{"compound": "β-gallium(III) oxide", "space_group": "#12", "system": "Co incorporated on the Ga sublattice, charge +1, spin 1/2, on the Ga site with 6 O at a mean 2.00 Å, about Cs symmetry, nucleus: O with 1 Co at 1.90 Å and 3 Ga at 1.90 to 2.13 Å, 1.9 Å from the atom with the most spin", "method": "r2SCAN on HSE06 geometries", "quadrupole coupling eQVzz/h of ¹⁷O [MHz]": -4.11, "net spin on the atom (in its Voronoi cell) [electrons]": -0.008}
{"compound": "clean Mo(110)", "system": "reaction pyrrole → C4H4N* + H* (by C-H scission), surface cell area 1.12 nm²", "method": "rev-vdW-DF2//r2SCAN+rVV10", "remark": "not checked against measurements", "reaction energy (from the separated reactants to the adsorbed products) [eV]": -2.44}
{"compound": "WCl5 adsorbed on bare Ir(111)", "system": "coverage 0.98 per nm², intact", "method": "rev-vdW-DF2", "shortest bond from adsorbate W to surface Ir [Å]": 2.47}
{"compound": "TiSi2", "space_group": "Fddd", "system": "free-standing 1.24 nm thick (010) film, with a the shortest axis and c the longest, 18 atomic layers, both faces Si-terminated and cut 0.72 Å above the next Ti layer, 300 K, current along [100], by projection on atomic spheres", "method": "r2SCAN meta-GGA", "share of the ballistic conductance (layer 7 from the top, Si) [%]": 1.4, "share of the ballistic conductance (layer 8 from the top, Ti) [%]": 12.4, "share of the ballistic conductance (layer 9 from the top, Si) [%]": 1.4, "share of the ballistic conductance (layer 10 from the top, Si) [%]": 1.4, "share of the ballistic conductance (layer 11 from the top, Ti) [%]": 12.4, "share of the ballistic conductance (layer 12 from the top, Si) [%]": 1.4}
{"compound": "a-Si3N4 with 4.3 NH2/nm² and 4.3 NH/nm²", "system": "reaction [C8H17O3P]H* + RuO4 → [C8H17O3P]ORuO2(OH)* at a full inhibitor layer of octylphosphonic acid (bound by OctPO3H2 + NH2* → PC8H18O3* + NH3; 4.3 per nm²), less one molecule per cell,, surface cell area 1.16 nm²", "method": "r2SCAN+rVV10", "remark": "an unconfirmed saddle; one patch of a glass that a learned potential made; the reference layer relaxed to a lower form; the slab has a lower form", "Bader charge of the reacting C atom at the transition state [e]": -0.77, "Bader charge of the reacting H atom at the transition state [e]": 0.43}
{"compound": "amorphous InGaZnO4 (cooled at 270 K/ps)", "system": "O atom (bonded to 1 In and 2 Ga; 3.05 Å from the defect) at interstitial H (charge -1; as a hydroxyl; nearest metals In at 2.6 Å, In at 2.7 Å, Ga at 2.8 Å, In at 2.8 Å and In at 3.0 Å)", "method": "HSE06 on r2SCAN geometries", "remark": "such values missed their lab check; a learned potential made the glass; metals trap two of the electrons, and in HSE06 such forms are almost never as stable as charge +1; includes a lasting rearrangement of the glass", "quadrupole coupling C_Q of ¹⁷O [MHz]": 5.41}
{"compound": "Sr-doped, O-deficient tetragonal ZrO2 (P42/nmc) with Sr on 6.25% of cation sites and compensating vacancies on 3.12% of O sites", "system": "0% biaxial strain relative to the polar phase's (111) plane, lowest-energy orientation for this phase, one Zr30Sr2O62 SQS cell", "method": "r2SCAN+rVV10", "effective coordination number of Sr": 7.8, "mean bond length of Sr [Å]": 2.464, "effective coordination number of Zr": 6.6, "mean bond length of Zr [Å]": 2.153, "effective coordination number of O": 3.4, "mean bond length of O [Å]": 2.163}
{"compound": "silicon-doped wurtzite AlN (6.25% of the cation sites) with 2.08% compensating cation vacancies", "system": "(0001) layer biaxially strained by 0%, one Al44Si3N48 quasirandom cell, no configurational averaging", "method": "DFT (PBEsol)", "remark": "the same calculation in r2SCAN+rVV10 missed its lab check", "electromechanical coupling kt² [%]": 7.7}
{"compound": "(0001)-oriented α-Al2O3 with its surface hydroxylated to 15.3 bridging OH per nm²", "system": "surface O atom (bonded to 2 Al, and to Ta of the adsorbate; level with the adsorbate-free surface's top heavy atom) beside the adsorbed product of the step O-H* + TaCl5 → O-TaCl4* + HCl, surface coverage 0.73 nm⁻²", "method": "PBEsol ΔSCF on r2SCAN+rVV10 geometries", "remark": "its lab check passed, but had no case like this; the product may have lower forms", "core-level O 1s binding energy (from the vacuum level of the adsorbate-free surface, calibrated to one measured line) [eV]": 534.79, "core-level O 1s binding-energy shift (relative to the substrate's own line) [eV]": 0.45}
{"compound": "gas-phase dissociative electron attachment e⁻ + BMe2(OiPr) → BMe(OiPr)⁻ + CH3", "method": "B2GP-PLYP-D3(BJ)//ωB97X-D3(BJ)", "remark": "not checked against measurements", "thermochemical threshold energy at 0 K [eV]": 4.19}
{"compound": "gaseous Pt(MeCp)(CH3)2I", "method": "ωB97X-D3(BJ)", "dipole moment [D]": 5.50}
{"compound": "amorphous In-Ga-Zn oxide (In:Ga:Zn = 2:3:1)", "system": "Ga atom (bonded to 4 O; 3.84 Å from the defect) at an O vacancy holding one H (charge -1; as H on metal; the missing O was bonded to 2 In, 1 Ga and 1 Zn; nearest metals In at 1.5 Å, In at 1.8 Å, In at 2.6 Å, In at 2.8 Å and Ga at 3.4 Å)", "method": "r2SCAN meta-GGA", "remark": "such values missed their lab check; a learned potential made the glass; metals trap two of the electrons, and in HSE06 such forms are almost never as stable as charge +1", "quadrupole coupling C_Q of ⁷¹Ga [MHz]": 19.2, "field-gradient asymmetry η": 0.40}
{"compound": "the reaction Ir(CH3C(CH2)CH3)(CO)3* → Ir(CO)3* + CH3C(CH2)CH3* on Al/Ir-terminated IrAl(110)", "method": "RPBE//rev-vdW-DF2", "remark": "no saddle, and the path may rise further; the top lies below the separated reactants or products", "energy of the proposed path's top above the adsorbed reactant [eV]": -0.16}
{"compound": "molybdenum mononitride (MoN)", "space_group": "#62", "system": "Si diffusion by exchange with a vacancy, replacing molybdenum, paired with a molybdenum vacancy, axes b < c < a, rich limits from the pure elements or spontaneous vacancy formation, competing compounds not considered", "method": "r2SCAN meta-GGA", "remark": "this method missed its lab check; the perfect host can distort, which makes this less sure; a structure wasn't relaxed in its final electronic state; may not be converged with the cell's size; diffusion in real samples may be far faster", "activation energy of diffusion with equilibrium vacancies (Mo-rich) [eV]": 3.03, "activation energy of diffusion with equilibrium vacancies (N-rich) [eV]": 2.01}
{"compound": "AlCl* and CH3CH(CH2)CH3* formation from Al(CH3CH(CH2)CH3)Cl* on the CoAl(110) surface terminated by aluminum and cobalt", "method": "harmonic transition-state theory on r2SCAN+rVV10//rev-vdW-DF2", "remark": "the same calculation in rev-vdW-DF2 missed its lab check on barriers; the slab's lower magnetic state isn't used", "log10 of the forward rate constant in s⁻¹ (200 °C)": 7.9, "log10 of the forward rate constant in s⁻¹ (300 °C)": 8.6, "log10 of the forward rate constant in s⁻¹ (400 °C)": 9.1, "log10 of the backward rate constant in s⁻¹ (300 °C, per site at unit coverages)": 5.6}
{"compound": "an extra Zn atom in amorphous SiOₓ with x = 1.75", "system": "Fermi level at mid-gap", "method": "DD-PBE0 on r2SCAN geometries", "remark": "not checked against measurements; the glass is a bond-switching model; no lower charge was tried", "most stable charge state [e]": 0.00}
{"compound": "hydroxylated monoclinic HfO2(-111), with 2.3 terminal OH and 2.3 bridging OH per nm²", "system": "O atom (in C9H17HfN2O3; bonded to 2 O) of the adsorbed product of the step O-Hf(C5H5)(NMe2)2* + O3 → O-Hf(C5H5)(NMe2)(NMeCH2-OOOH)* (earlier: HfCp(NMe2)3 binds at O-H and loses NMe2 as HNMe2), coverage 0.76 per nm²", "method": "r2SCAN ΔSCF on r2SCAN+rVV10 geometries", "remark": "not checked against measurements; the product may have lower forms; less sure, as electrons probably drifted into a level that the hole pulls down", "core-level O 1s binding-energy shift (relative to O bonded to 2 O in gaseous O3) [eV]": -7.40, "final-state (screening) part of the O 1s shift (relative to O bonded to 2 O in gaseous O3) [eV]": -2.87}
{"compound": "gas-phase reaction SnCl3(NHiPr) → SnCl3(NH2) + propene", "method": "PBE0-D3(BJ)", "remark": "not checked against measurements", "activation enthalpy at 298 K (one step) [kJ/mol]": 262.2, "activation entropy at 298 K and 1 bar (one step) [J/(mol K)]": 8}
{"compound": "an isolated pair of neutral I and Bi atoms", "system": "lowest electronic state found, positive if the Bi end is positive", "method": "scalar-relativistic r2SCAN", "dipole moment (1.5 Å apart) [D]": -1.59, "dipole moment (1.6 Å apart) [D]": -1.61, "dipole moment (1.8 Å apart) [D]": -1.44, "dipole moment (2 Å apart) [D]": -0.98, "dipole moment (2.2 Å apart) [D]": -0.29, "dipole moment (2.4 Å apart) [D]": 0.53}
{"compound": "Ti-alloyed Cu(100), with a top-layer Ti fraction of 0.25", "method": "DFT (PBEsol)", "remark": "the added element's arrangement is assumed", "work function [eV]": 4.12}
{"compound": "isolated neutral Ar–Y atom pair", "system": "unrestricted formalism, lowest electronic state obtained", "method": "scalar-relativistic r2SCAN", "net number of unpaired spins (0.6 Å apart)": 1, "net number of unpaired spins (0.7 Å apart)": 1, "net number of unpaired spins (0.8 Å apart)": 1, "net number of unpaired spins (0.9 Å apart)": 1, "net number of unpaired spins (1 Å apart)": 5, "net number of unpaired spins (1.1 Å apart)": 3}
{"compound": "ScAl intermetallic", "space_group": "#221", "system": "H bound to the Sc vacancy, hydrogen with 2 Al and 3 Sc in its coordination shell", "method": "r2SCAN meta-GGA", "shortest H-Al distance [Å]": 1.90, "shortest H-Sc distance [Å]": 2.12, "distance of H from the nearest ideal Al site (an occupied one) [Å]": 1.70, "distance of H from the nearest vacated Sc site [Å]": 2.6}
{"compound": "a shorted capacitor of wurtzite Al0.75Sc0.25N (0001) between Si-ended CoSi2(111) electrodes", "system": "8 cation planes thick, ordered alloy with zigzag chains of the rarer cation, fluorite-type CoSi2 strained to fit the film, abrupt single-domain model", "method": "PBEsol with a finer k-mesh on r2SCAN+rVV10 geometries", "remark": "the same calculation in r2SCAN+rVV10 missed its lab check; an electrode reconstructed; includes any change in the interface's bonding", "change in the electron barrier on polarization switching (pointing away from the electrode minus toward it) [eV]": -0.40}
{"compound": "ruthenium metal (Ru)", "space_group": "#194", "system": "pulled along [0001] under a steady isostatic pressure of 8 GPa, otherwise free to deform, stress and strain zeroed after pressurization", "method": "r2SCAN meta-GGA", "distance between the Ru-Ru neighbours that the load stretches most (at 0% tensile strain) [Å]": 2.622, "distance between the Ru-Ru neighbours that the load stretches most (at 1% tensile strain) [Å]": 2.637, "distance between the Ru-Ru neighbours that the load stretches most (at 2.5% tensile strain) [Å]": 2.660, "distance between the Ru-Ru neighbours that the load stretches most (at 5% tensile strain) [Å]": 2.699, "distance between the Ru-Ru neighbours that the load stretches most (at 7.5% tensile strain) [Å]": 2.740}
{"compound": "orthorhombic cobalt diantimonide", "system": "after r2SCAN structural relaxation, unit cell with c < a < b", "method": "HSE06 hybrid DFT", "mean Fermi velocity [×10⁵ m/s]": 8.05}
{"compound": "Si–N bond cleavage by aqueous OH⁻ in the silicon nitride cluster model Si(NH2)(OH)2-NH2", "system": "3 added explicit waters, c(etchant) = 1 mol/L, along the associative path", "method": "PBE0-D3(BJ)/SMD//B3LYP-D4", "remark": "this method missed its lab check; in ωB97M-V/SMD it lies below a neighboring minimum, so is no barrier from that side", "Gibbs energy of the fifth transition state relative to the separated reactants (H transfer, 25 °C) [kJ/mol]": 9.0, "Gibbs energy of the sixth transition state relative to the separated reactants (Si-N breaks, 25 °C) [kJ/mol]": 10.5}
{"compound": "isolated neutral O–Fe atom pair", "system": "lowest-energy state found, μ > 0 for Fe(δ+) polarity", "method": "scalar-relativistic r2SCAN", "dipole moment (0.125 Å apart) [D]": -1.80, "dipole moment (0.15 Å apart) [D]": -0.95, "dipole moment (0.2 Å apart) [D]": 0.61, "dipole moment (0.25 Å apart) [D]": 0.81, "dipole moment (0.3 Å apart) [D]": 0.43, "dipole moment (0.35 Å apart) [D]": -0.19}
{"compound": "F-43m SiGe host with nitrogen incorporated at 3.7% of the germanium lattice positions (8.7×10²⁰ cm⁻³)", "system": "non-SOC calculation, atomically ordered alloy, regular array of charge-neutral dopants, local symmetry 3m, undoped lattice constants from r2SCAN", "method": "HSE06 on r2SCAN geometries", "remark": "not checked against measurements; another form is close in energy, and other methods may prefer it", "shift on doping of the lowest level into which the conduction band edge splits (majority spin) [eV]": -0.128, "spectral weight of the lowest level into which the conduction band edge splits (majority spin) [%]": 56, "shift on doping of the second-lowest level into which the conduction band edge splits (majority spin) [eV]": 0.228, "spectral weight of the second-lowest level into which the conduction band edge splits (majority spin) [%]": 31}
{"compound": "YF3 in its bulk form", "space_group": "Pnma", "system": "etch reaction YF3(s) + HI(g) → YF2I(g) + HF(g)", "method": "RPBE//r2SCAN+rVV10", "remark": "only r2SCAN+rVV10 has a lab check's verdict", "overall reaction energy per atom removed [eV]": 2.70}
{"compound": "fragmentation of surface-bound Mo(NH3)Br4 into surface-bound MoBr4 and NH3 on the (001) face of beta-Mo2N terminated by molybdenum and nitrogen", "method": "harmonic transition-state theory on rev-vdW-DF2", "remark": "this method missed its lab check on barriers; no saddle was found on the path", "log10 of the forward rate constant in s⁻¹ (200 °C)": 4.5, "log10 of the forward rate constant in s⁻¹ (300 °C)": 6.8, "log10 of the forward rate constant in s⁻¹ (400 °C)": 8.4}
{"compound": "wurtzite beryllia", "space_group": "#186", "system": "oxygen divacancy, charge 0, atom: O with 4 Be at 1.64 to 1.66 Å, 2.7 Å from the defect", "method": "r2SCAN ΔSCF", "remark": "such values missed their lab check", "core-level O 1s binding-energy shift (relative to the perfect crystal) [eV]": -0.14, "initial-state part of the O 1s shift (relative to the perfect crystal) [eV]": 0.08, "final-state (screening) part of the O 1s shift (relative to the perfect crystal) [eV]": -0.22}
{"compound": "decomposition of surface-bound CH3NHC to surface-bound CH3NC and hydrogen adatom on Rh(111)", "method": "rev-vdW-DF2", "remark": "not checked against measurements", "reaction energy (each species adsorbed separately) [eV]": 0.33}